Computed values

r2SCAN meta-GGA run on HfMoSi (space group P-62m, no. 189), (10-10) surface, 18.2 Å slab finished: specific surface energy = 2.48 J m⁻²
SevenNet-l3i5 (machine-learned potential) run on Co2Ni3Pt2 (space group R3m, no. 160), (11-20) surface, 5.2 Å slab finished: specific surface energy = 2.03 J m⁻²
DFT (PBEsol) run on Br2Cl2MgRb2 (space group I4/mmm, no. 139), (100) surface, 12.5 Å slab finished: specific surface energy = 0.21 J m⁻²
r2SCAN+rVV10 run on rutile (O2Ti), (001) surface, 7.4 Å slab (remark: doubtful: it includes the strain energy of another functional's geometry) finished: specific surface energy = 2.15 J m⁻²; vs experiment: O2Ti (rutile, P42/mnm): mean surface energy = 2.2 J/m² (anhydrous surface)
DFT-LDA run on B8 MgTe, (11-20) surface, 6.3 Å slab (remark: doubtful: it includes the strain energy of another functional's geometry) finished: specific surface energy = 0.63 J m⁻²
HSE06 hybrid DFT run on AsHfRh (space group Pnma, no. 62), (010) surface, 7.8 Å slab (remark: doubtful: it includes the strain energy of another functional's geometry) finished: specific surface energy = 2.08 J m⁻²
DFT (PBEsol) run on Hf2MoRu (space group P4/mmm), (110) surface, 9.1 Å film finished: specific surface energy = 2.53 J m⁻²
HISS run on Hf3Pd2Ru (space group P4/mmm, no. 123), (110) surface, 9.0 Å slab (remark: doubtful: it includes the strain energy of another functional's geometry) finished: specific surface energy = 1.75 J m⁻²
r2SCAN meta-GGA run on BaAgGa3 (space group I4mm), (100) surface, 4.5 Å film finished: specific surface energy = 0.79 J m⁻²
DFT (PBEsol) run on CoGa4Ru2Sc (space group R-3m, no. 166), (11-20) surface, 8.5 Å slab finished: specific surface energy = 1.61 J m⁻²
DFT (PBEsol) run on MAX-phase CGaMo2, (10-10) surface, 5.3 Å slab finished: specific surface energy = 2.66 J m⁻²
rVV10 run on Mg3O4Zn (space group P4/nmm, no. 129), (100) surface, 4.5 Å slab (remark: doubtful: it includes the strain energy of another functional's geometry) finished: specific surface energy = 2.30 J m⁻²
r2SCAN meta-GGA run on Ta2Mo2C3 (space group C2/m), (001) surface, 15.6 Å film finished: specific surface energy = 2.35 J m⁻²
SevenNet-0 (machine-learned potential) run on Co2CuPt3 (space group P4/mmm, no. 123), (101) surface, 10.4 Å slab finished: specific surface energy = 1.89 J m⁻²
PET-MAD-S 1.6 (machine-learned potential) run on BaGa2Ge2 (space group Cmcm, no. 63), (110) surface, 12.2 Å slab finished: specific surface energy = 0.93 J m⁻²
r2SCAN meta-GGA run on Ca2Ir2La3 (space group C2/m, no. 12), (110) surface, 7.5 Å slab finished: specific surface energy = 0.83 J m⁻²
r2SCAN+SOC run on GeLaPPd (space group P4/nmm, no. 129), (100) surface, 8.3 Å slab (remark: doubtful: it includes the strain energy of another functional's geometry) finished: specific surface energy = 1.18 J m⁻²
HSE06 hybrid DFT run on CuLuO3 (space group Pnma, no. 62), (100) surface, 6.1 Å slab finished: specific surface energy = 1.01 J m⁻²
PBEsol+SOC run on BaIrO6Sb (space group P312, no. 149), (11-20) surface, 8.0 Å slab (remark: doubtful: it includes the strain energy of another functional's geometry) finished: specific surface energy = 0.93 J m⁻²
PET-OMat-S (machine-learned potential) run on CoGaZr2 (space group P2_1/m, no. 11), (010) surface, 7.5 Å slab finished: specific surface energy = 1.67 J m⁻²
HSE06 hybrid DFT run on FeTa (space group Pm-3m, no. 221), (110) surface, 10.7 Å slab (remark: doubtful: it includes the strain energy of another functional's geometry) finished: specific surface energy = 2.80 J m⁻²
r2SCAN meta-GGA run on Ag2Cu7 (space group P-31m), (11-20) surface, 4.6 Å film finished: specific surface energy = 1.44 J m⁻²
r2SCAN meta-GGA run on Pt8Sn (space group I4/mmm), (001) surface, 7.9 Å film finished: specific surface energy = 1.79 J m⁻²
HISS run on CaPt3Sc2 (space group P4/mmm, no. 123), (101) surface, 12.4 Å slab (remark: doubtful: it includes the strain energy of another functional's geometry) finished: specific surface energy = 1.58 J m⁻²
DFT-LDA run on As4Ga2In3Sb (space group R3m, no. 160), (11-20) surface, 6.4 Å slab (remark: doubtful: it includes the strain energy of another functional's geometry) finished: specific surface energy = 0.64 J m⁻²
SG4 run on Cl6Cs2KRh (space group Fm-3m, no. 225), (110) surface, 14.9 Å slab (remark: doubtful: it includes the strain energy of another functional's geometry) finished: specific surface energy = 0.17 J m⁻²
DFT (PBEsol) run on CoPdY4 (space group C2/c, no. 15), (001) surface, 5.1 Å slab finished: specific surface energy = 1.04 J m⁻²
PET-OMAD-S (machine-learned potential) run on AgAu2Ga2Sc (space group P-3m1, no. 164), (11-20) surface, 6.7 Å slab finished: specific surface energy = 1.14 J m⁻²
DFT (PBEsol) run on O4Ti2V (space group Fdd2, no. 43), (100) surface, 11.8 Å slab finished: specific surface energy = 1.37 J m⁻²
HSE12s run on BNTi2 (space group Cmcm, no. 63), (100) surface, 6.2 Å slab (remark: doubtful: it includes the strain energy of another functional's geometry) finished: specific surface energy = 3.22 J m⁻²
HSE06 hybrid DFT run on MoW3 (space group P4/nmm, no. 129), (100) surface, 4.7 Å slab (remark: doubtful: it includes the strain energy of another functional's geometry) finished: specific surface energy = 4.42 J m⁻²
N12 run on IrLaMgSi2 (space group I-4m2, no. 119), (100) surface, 8.2 Å slab finished: specific surface energy = 1.66 J m⁻²